Calculated properties

HfGe4SiN8 [R3m], biaxially strained by -0.8% in the (10-10) plane by GGA-PBEsol → mean atomic volume 10 Å^3/atom
HfSnS4 [P-3m1] by PET-OMat-S+D3(BJ) (machine-learned potential) → mean atomic volume 22 Å^3/atom
HfZrN2 [C2/m], C2/m order by GGA-PBE → D(E) averaged from about 0.4 eV below to about 0.4 eV above EF 0.306 states/eV per atom
Ge3Si2 [R-3m], biaxially strained by -1.2% in the (0001) plane by GGA-PBEsol → total energy per atom referenced to zero strain 3.902 meV atom⁻¹, ⟨σ∥⟩ (tension positive) -2.368 GPa